Computed values

When P42/nmc tetragonal ZrO2, Y on 12.5% of cation sites, compensating O vacancies on 3.12% of O sites (clamped to the polar phase's (001) plane at -2% biaxial strain, in its own lowest orientation, one quasi-random Zr28Y4O62 cell) is calculated with LDA (remark: not checked against measurements), the mean optical permittivity is 5.41. We ran TASK on V_Ga near the interface of Al2O3 on Ga-terminated GaAs(001) (6.1 Å into the GaAs from interface 1, the upper cation-terminated (001) face of GaAs against Al2O3, at a site bonded to 4 As) (remark: one site in one model; a metastable level in HSE06; not converged with the cell's size; a broken-symmetry spin state; the same calculation in HSE06 missed its lab check) and found that its transition level above valence band of GaAs (-1/-2) is 0.29 eV. We ran PBEsol ΔSCF on r2SCAN+rVV10 geometries on a surface Hf atom (bonded to 5 O, and to O of the adsorbate; 1.7 Å below the adsorbate-free surface's top heavy atom) beside intact adsorbed MeOH on bare a-HfO2 surface (coverage 0.84 per nm²) (remark: its lab check passed, but had no case like this; one small patch, and a learned potential made the glass; its calibration, in a metal, may not carry over; at best metastable, as a reacted form is lower; less sure for a transition metal in a compound) and found that its core-level Hf 4f7/2 binding energy (from the vacuum level of the adsorbate-free surface, calibrated to one measured line) is 21.95 eV. When the cleavage of adsorbed N2H4 into 2 surface-bound NH2 fragments on the (211) surface of iridium already carrying 1.6 acetylacetonate groups per square nanometer (1.82 nm² cell, acac: acetylacetonate) is calculated with harmonic transition-state theory on optB88-vdW//rev-vdW-DF2 (remark: the same calculation in rev-vdW-DF2 missed its lab check on clean surfaces' barriers; the layer rearranges into a higher form than its reference, and a lower one may exist; the layer has a lower arrangement that the search missed; the search may have missed a lower arrangement of the layer), the log10 of the forward rate constant in s⁻¹ (200 °C) is 11.2, the log10 of the forward rate constant in s⁻¹ (300 °C) is 11.6 and the log10 of the forward rate constant in s⁻¹ (400 °C) is 11.9. We ran HSE06 on r2SCAN geometries on a Ga atom (bonded to 4 O at 1.78 to 1.91 Å) in In-Ga-O in the amorphous phase (In:Ga at. ratio 1:2) (defect-free, quenched sample 8) (remark: such values missed their lab check; a learned potential made the glass) and found that its quadrupole coupling C_Q of ⁷¹Ga is 18.5 MHz. When Si dangling bond with two N and one O back bonds near the Si(001)/Si4O5N2 interface (1.9 Å into the amorphous Si4O5N2 from interface 1, total charge 0, reaction: Si• + H2S → Si-SH + H) is calculated with LC-ωPBE + transition-state theory with a kT/h prefactor (remark: one path at one site in one model; not checked against measurements), the log10 of the zero-point-corrected forward rate per second (at 125 °C) is 6.8 and the log10 of the zero-point-corrected forward rate per second (at 400 °C) is 9.5. When the recoil ejection of F from the surface of initially adsorbate-free Al(111) slab with F added at an areal density of 1.2 nm⁻² (kick along the outward normal to the F atom, which has 1 F-Al bond to the surface and is outermost, 0.83 nm² cell at 0 K) is calculated with r2SCAN molecular dynamics (remark: this method missed its lab check on differences between elements' cohesive energies; the fragment may still share charge with the slab where its flight was stopped), the threshold recoil energy is 6.31 eV and the ratio of the threshold recoil energy to the frozen-atom removal energy is 1.20. We ran DD-RSH-CAM on platinum substituting for titanium in tetragonal perovskite O3PbTi and found that its distance from the Pt atom to its nearest neighbour, O (charge -4) is 1.97 Å and its displacement of the Pt atom from the lattice site (charge -4) is 1.17 Å. We ran r2SCAN on a Ga atom (bonded to 4 O; 3.82 Å from the defect) at an O vacancy with one H 3.6 Å away (charge -1; as H on metal; the missing O was bonded to 1 Ga and 3 Zn; the metals nearest to the vacant site are Zn at 1.2 Å, Ga at 1.6 Å, Zn at 2.4 Å, Ga at 3.0 Å and Ga at 3.5 Å) in amorphous In-Ga-Zn oxide (In:Ga:Zn = 1:3:2) (remark: such values missed their lab check; a learned potential made the glass; metals trap two of the electrons, and in HSE06 such forms are almost never as stable as charge +1; the sign means little, as η is near 1) and found that its quadrupole coupling C_Q of ⁷¹Ga is -14.2 MHz and its field-gradient asymmetry η is 0.98. When carbon trapped by the ruthenium vacancy in O2Ru in P4_2/mnm (C next to 3 O, including the vacancy's formation, C taken from diamond, removed Ru referred to the pure element) is calculated with RPBE on rescaled r2SCAN geometries (remark: not checked against measurements; run without spin, though r2SCAN would give the crystal moments), the solution energy (without zero-point energy) is 1.34 eV. We ran HSE06 on silicon substituting for zirconium neighboring niobium substituting for zirconium in monoclinic O2Zr (charge 0, spin 1/2, about C1 symmetry, nucleus: Zr with 7 O at 2.03 to 2.36 Å, 3.5 Å from the atom with the most spin) and found that its net spin on the atom (in its Voronoi cell) is 0.004 electrons, its net s spin on the atom (in its PAW sphere) is 0.001 electrons and its net d spin on the atom (in its PAW sphere) is 0.003 electrons. We ran r2SCAN+rVV10 on one Nb atom adsorbed on the (0001) face of Ru whose fcc hollows are saturated with H (unreacted with the surface) (remark: this method missed its lab check; rests on an intact structure that is metastable against reacting with the surface) and found that its binding energy against the free atom (positive if bound) is 5.22 eV. We ran PBEsol on Sc-doped Σ5 (001) twist grain boundary in fcc Cu (one solute atom per 0.64 nm²) (remark: the same calculation in r2SCAN missed its lab check; may depend strongly on the coverage) and found that its segregation energy from a substitutional site in bulk Cu (negative if bound) (most stable site) is -0.63 eV. We ran r2SCAN on r2SCAN+rVV10 geometries on an O atom (in O2Ru; bonded to Ru) of reacted RuO4 (split into ClO2Ru (with Cl from the slab, on Si) and 2 × O (on Si)) on Si(111), with one Cl on each top Si atom (coverage 0.87 per nm²) (remark: other products may be lower) and found that its Bader charge of O (ground state) is -0.52 e. When an O atom (bonded to 1 In, 2 Ga and 1 Zn; 2.78 Å from the defect) at an O vacancy (charge +2; the missing O was bonded to 2 In and 1 Ga; nearest metals In at 2.0 Å, In at 2.3 Å, Ga at 2.5 Å, In at 3.1 Å and In at 3.4 Å) in amorphous multicomponent oxide with In, Ga and Zn cations in a mole ratio of 2:1:1 is calculated with r2SCAN (remark: not checked against measurements; a learned potential made the glass; includes a lasting rearrangement of the glass; without the cell's charged background, about 0.2 eV higher per unit of positive charge; with the core hole its sign may differ), the initial-state O 1s binding-energy shift (relative to its element's mean in the defect-free film) is 0.68 eV and the initial-state O 1s binding-energy shift (relative to the same atom without the defect) is 0.06 eV. We ran DD-PBE0 on HSE06 geometries on Y on Hf's site next to interstitial H in HfSiO4 in I41/amd (charge +1, spin 1/2, about C1 symmetry, nucleus: O with 1 Si at 1.60 Å and 2 Hf at 2.12 to 2.26 Å, 2.63 Å from the atom with the most spin) (remark: the sign means little, as η is near 1) and found that its quadrupole coupling eQVzz/h of ¹⁷O is -2.47 MHz.